Calculated properties

Formula & Space group & System & Functional & Remark & Result & measured \\
\hline
Ra(110) surface & Im-3m, No. 229 & 7.2-Å-thick slab & PBEsol & - & vacuum work function 2.38 eV & - \\
CdI2-type HfSe2 & - & 2D form, 4-layer stack & LDA & - & ionization energy 5.67 eV & - \\
TaIrO4 & Pmn21, No. 31 & Ta-site vanadium, on 1 of 4 sublattice sites & PBE & doubtful: it includes the strain energy of another functional's geometry & substitution energy 0.85 eV & - \\
h-BN-type MgO(11-20) surface & - & 7.0-Å-thick slab & PBE & - & electron affinity (EA) 2.33 eV & MgO (Fm-3m): electron affinity 1 eV \\
AlIn2F9 & P-3m1 & - & PBEsol & - & density 3.796 g/cm³; mean nearest-neighbor separation 1.917 Å; unit-cell parameter a 5.588 Å; cell parameter along the c axis 6.918 Å; average distance from Al to its 6 nearest neighbors 1.815 Å; average distance from In to its 6 nearest neighbors 2.069 Å & - \\
WN2(11-20) surface & P-6m2, No. 187 & 4.3-Å-thick slab & r2SCAN & - & surface energy σ 3.72 J/m² & - \\
ordered Hf0.5Zr0.5O2(010) surface & Pc, No. 7 & 15.0-Å-thick slab & HSE06@PBE & - & theoretical band-gap energy 5.40 eV & - \\
TaNb3PN3 & Pm, No. 6 & - & r2SCAN & - & atomic volume 12.1 A^3/atom & - \\
HfSSe & P2/m, No. 10 & 2D form, layer number N = 1 & optB88-vdW & - & direction-averaged hole mass mh (harmonic mean) 0.192 mₑ & - \\
BP(11-20) surface & R-3m, No. 166 & 9.7-Å-thick slab & r2SCAN+D3(BJ)-ATM & - & ionization energy 5.48 eV & - \\
beta-La(001) surface & - & 15.4-Å-thick slab & r2SCAN & - & surface energy σ 0.73 J/m² & - \\
hexagonal delafossite CuScO2 & - & neutral O vacancy, 32-atom supercell & PBE & - & maximum host-atom displacement 0.363 Å & - \\